Simulation summary

BiSeO (I4/mmm) / HSE06 / calculated min. direct gap: 1.280 eV
BaCd3Te4 (P4/mmm) / rev-vdW-DF2 / V/N: 33.2 Å³/atom
AgPt (P4/nmm) / PBEsol / bulk modulus B0: 187 GPa
AgCuPS4 (I-4), -4.5% biaxial strain in the (001) plane, other dimensions held / r2SCAN / calculated Eg: 0.00 eV
In4AlN2P3 (R3m) / PBEsol / V/N: 20.1 Å³/atom
D022 VPd3 (I4/mmm), biaxial ε∥ = +2%, (001) plane / LDA (VWN) / density of states N(E) averaged over approximately EF ± 0.2 eV: 0.903 states/eV per atom / ⟨vF⟩: 2.688 10⁵ m/s / spin polarization near the Fermi level: 14.44 % / largest on-site spin moment: 0.222 μB
Ti-Ir-Zn compound TiIrZn2 (F-43m) / LDA / formation enthalpy: -0.42 eV atom⁻¹
Ta-Ag compound Ta8Ag (I4/mmm) / PET-OMat-S (machine-learned potential) / lowest optical phonon frequency at Γ (imaginary shown as negative): 68.87 cm⁻¹
Hf3SSe5 (R3) / LDA / directionally averaged hole effective mass (harmonic mean): 0.294 mₑ
Sr3AsP (Pmmn) / PBEsol / directionally averaged hole effective mass (harmonic mean): 0.421 mₑ
Hf3VAl2C2 (hafnium vanadium aluminum carbide) (P3m1) / r2SCAN (remark: without LO-TO splitting) / highest Γ-point phonon frequency: 621 cm⁻¹
Rb2ZrCl2Br4 (C2/m), at the lattice parameters of Rb2TiCl2Br4 / PBEsol / lowest optical phonon frequency at Γ (imaginary shown as negative): 12.32 cm⁻¹ / direction-averaged optical dielectric constant: 3.727 / isotropically averaged refractive index n(λ → ∞): 1.931
BaSrSbI (R3m) / r2SCAN / formation enthalpy: -1.69 eV atom⁻¹
KInS (potassium indium sulfide) (P21/m) / r2SCAN / conduction-band effective mass: 0.42 mₑ
K2Mg2Si2O7 (P-31m), at 1.5 GPa / r2SCAN / lowest optical phonon frequency at Γ (imaginary shown as negative): 140.8 cm⁻¹
Zr-Ni compound ZrNi5 (Cmmm) / LDA / density of states N(E) averaged over approximately EF ± 0.2 eV: 0.929 states/eV per atom
WMo (Cmmm) / PBEsol+DMFT / maximum long-time d-shell magnetic moment in the paramagnetic phase: 0.038 μB / largest equal-time local magnetic moment of any d shell: 1.728 μB / quasiparticle mass enhancement: 1.053
Zr-Fe-Pd compound ZrFe4Pd (F-43m) / vdW-DF-cx / density of states N(E) averaged over approximately EF ± 0.2 eV: 0.986 states/eV per atom / spin polarization near the Fermi level: -33.54 % / largest on-site spin moment: 2.160 μB
In4BNP4 (Cm) / HSE06 / formation enthalpy: -0.08 eV atom⁻¹
MgSc2O (R-3m) / vdW-DF / calculated Eg: 0.00 eV
YRhH6 (yttrium rhodium hydride) (R-3m) / PET-OMAD-S (machine-learned potential) / formation enthalpy: -0.45 eV atom⁻¹
Al4P3As (P-4m2) / revTPSS / V/N: 21.2 Å³/atom
Be4SeTe3 (P-4m2), at 2 GPa / PET-OMAD-S (machine-learned potential) / lowest optical phonon frequency at Γ (imaginary shown as negative): 75.75 cm⁻¹ / mean κ_lat (T = 300 K): 53.35 W/(m K) / 300 K lattice thermal conductivity (LTC) transverse to the c axis: 58.36 W/(m K) / κL along the c axis at room temperature: 43.33 W/(m K) / Tr(κL)/3 at room temperature with zero isotopic mass variance: 77.10 W/(m K)
Ta2V2Si4SbP3 (I4mm) / BEEF-vdW / V/N: 15.1 Å³/atom